When the clean InP(110) surface with an adsorbed Pd_3 cluster (lowest energy found, reactions with the surface allowed) is calculated with r2SCAN+rVV10 (remark: it reacts with the surface, and a lower structure may well be missing), the shortest Pd-Pd distance in the cluster is 2.66 Å, the nearest-neighbor distance to a surface P atom is 2.32 Å, the overall charge state of the cluster from Bader charge analysis is -0.80 e, the total Hirshfeld spin moment of the cluster is 0.0 μB and the energy to detach the cluster from the support with its shape held frozen (positive if bound) is 9.13 eV.

When Pd2/Rh(111) (lowest-energy flat-lying configuration) is calculated with GGA-PBEsol, the shortest Pd-Pd distance in the cluster is 2.68 Å, the nearest-neighbor distance to a surface Rh atom is 2.55 Å, the overall charge state of the cluster from Bader charge analysis is -0.08 e, the total Hirshfeld spin moment of the cluster is 0.0 μB and the energy to detach the cluster from the support with its shape held frozen (positive if bound) is 6.43 eV.